Calculated properties

- Si-doped Σ11 (113)[1-10] symmetric tilt grain boundary in fcc Ir, 0.86 nm² per solute atom: PBEsol (remark: the same calculation in r2SCAN missed its lab check) segregation energy from a substitutional site in bulk Ir (negative if bound) (most stable site) -0.54 eV